| formula | space group | case | functional | result |
|---|---|---|---|---|
| rhombohedral Sc2VAlO6 | R3, No. 146 | - | PBEsol+DMFT | highest long-lived on-site d-electron moment in the paramagnetic (PM) phase 1.925 μB; maximum equal-time d-shell moment 2.138 μB |
| (10-10)-oriented hexagonal FeIrGa surface | P-62m, No. 189 | 4.1 Å thick film | PBEsol+DMFT | highest long-lived on-site d-electron moment in the paramagnetic (PM) phase 2.493 μB; maximum equal-time d-shell moment 2.757 μB |
| TiV2 | - | (110) film, thickness: approx. 9 Å | PBEsol+DMFT | highest long-lived on-site d-electron moment in the paramagnetic (PM) phase 0.508 μB; maximum equal-time d-shell moment 2.044 μB; effective mass enhancement 1.344 |
| LiNbO3-type ZnTiO3 | R3c | Mo substituting for Zn, 1 in 8 | PBEsol+DMFT | highest long-lived on-site d-electron moment in the paramagnetic (PM) phase 1.884 μB; maximum equal-time d-shell moment 2.268 μB |
| cubic TaMnCo2 | Fm-3m, No. 225 | - | PBEsol+DMFT | highest long-lived on-site d-electron moment in the paramagnetic (PM) phase 3.532 μB; maximum equal-time d-shell moment 3.695 μB |
| MnNi2Al4 | R-3m | neutral Mn vacancy, 28-atom cell | PBEsol+DMFT | highest long-lived on-site d-electron moment in the paramagnetic (PM) phase 2.196 μB; maximum equal-time d-shell moment 2.713 μB |
| (110)-oriented L21 TiCo2Al surface | - | 4.1 Å thick film | PBEsol+DMFT | highest long-lived on-site d-electron moment in the paramagnetic (PM) phase 0.155 μB; maximum equal-time d-shell moment 1.605 μB; effective mass enhancement 1.316 |
| monoclinic Zn3Ta2O8 | C2/c, No. 15 | chromium replacing tantalum (Cr_Ta), on 1 of 4 sublattice sites | PBEsol+DMFT | highest long-lived on-site d-electron moment in the paramagnetic (PM) phase 1.089 μB; maximum equal-time d-shell moment 1.837 μB |
| cubic Ni4CuSe8 | F-43m, No. 216 | - | PBEsol+DMFT | highest long-lived on-site d-electron moment in the paramagnetic (PM) phase 0.114 μB; maximum equal-time d-shell moment 1.101 μB; effective mass enhancement 1.152 |
| PtPd3Ni4 | I4/mmm | - | PBEsol+DMFT | highest long-lived on-site d-electron moment in the paramagnetic (PM) phase 0.530 μB; maximum equal-time d-shell moment 1.062 μB; effective mass enhancement 2.223 |
| hexagonal Nb3VS6 | P6_322, No. 182 | - | PBEsol+DMFT | highest long-lived on-site d-electron moment in the paramagnetic (PM) phase 2.151 μB; maximum equal-time d-shell moment 2.512 μB |
| (001)-oriented tetragonal NiZnAs surface | P4/nmm, No. 129 | 5.5 Å thick film | PBEsol+DMFT | highest long-lived on-site d-electron moment in the paramagnetic (PM) phase 0.122 μB; maximum equal-time d-shell moment 0.961 μB; effective mass enhancement 1.282 |
| orthorhombic Hf4TiC2N3 | Immm, No. 71 | - | PBEsol+DMFT | highest long-lived on-site d-electron moment in the paramagnetic (PM) phase 0.206 μB; maximum equal-time d-shell moment 1.429 μB; effective mass enhancement 1.159 |
| (10-10)-oriented hexagonal TiCrAs surface | P-62m, No. 189 | 17.0 Å thick film | PBEsol+DMFT | highest long-lived on-site d-electron moment in the paramagnetic (PM) phase 2.963 μB; maximum equal-time d-shell moment 3.367 μB |
| cubic Hf2Rh | Fd-3m, No. 227 | niobium replacing hafnium (Nb_Hf) (6-fold site), on 1 of 16 sublattice sites | PBEsol+DMFT | highest long-lived on-site d-electron moment in the paramagnetic (PM) phase 0.221 μB; maximum equal-time d-shell moment 1.749 μB |
| trigonal Mo3VSe4Te4 | P3m1, No. 156 | sulfur replacing tellurium (S_Te) (site 4 of 4), S doping level: 25% | PBEsol+DMFT | highest long-lived on-site d-electron moment in the paramagnetic (PM) phase 0.676 μB; maximum equal-time d-shell moment 1.936 μB |
| (10-11)-oriented rhombohedral Ta2Nb5 surface | R-3m, No. 166 | 7.9 Å thick film | PBEsol+DMFT | highest long-lived on-site d-electron moment in the paramagnetic (PM) phase 0.275 μB; maximum equal-time d-shell moment 1.812 μB; effective mass enhancement 1.115 |
| tetragonal SrCuMnGe2 | I-4m2, No. 119 | - | PBEsol+DMFT | highest long-lived on-site d-electron moment in the paramagnetic (PM) phase 3.139 μB; maximum equal-time d-shell moment 3.367 μB |
| (101)-oriented tetragonal Fe6Co2N surface | I4/mmm, No. 139 | 4.1 Å thick film | PBEsol+DMFT | highest long-lived on-site d-electron moment in the paramagnetic (PM) phase 2.585 μB; maximum equal-time d-shell moment 2.797 μB |
| tetragonal Cu3FeS4 | I-42m, No. 121 | bismuth replacing iron (Bi_Fe), on 1 of 4 sublattice sites | PBEsol+DMFT | highest long-lived on-site d-electron moment in the paramagnetic (PM) phase 2.807 μB; maximum equal-time d-shell moment 3.053 μB |
| cubic NbCo4Ni | F-43m, No. 216 | neutral vacant nickel site (Va_Ni), supercell of 24 atoms | PBEsol+DMFT | highest long-lived on-site d-electron moment in the paramagnetic (PM) phase 0.510 μB; maximum equal-time d-shell moment 1.760 μB |
| 4H-Ge | P63/mmc | V substituting for Ge (site 2 of 2), 1 in 32 | PBEsol+DMFT | highest long-lived on-site d-electron moment in the paramagnetic (PM) phase 3.041 μB; maximum equal-time d-shell moment 3.344 μB |
| Mn2CoAl | F-43m | - | PBEsol+DMFT | highest long-lived on-site d-electron moment in the paramagnetic (PM) phase 3.158 μB; maximum equal-time d-shell moment 3.415 μB |
| AlB2-type MnB2 | P6/mmm | - | PBEsol+DMFT | highest long-lived on-site d-electron moment in the paramagnetic (PM) phase 1.816 μB; maximum equal-time d-shell moment 2.501 μB |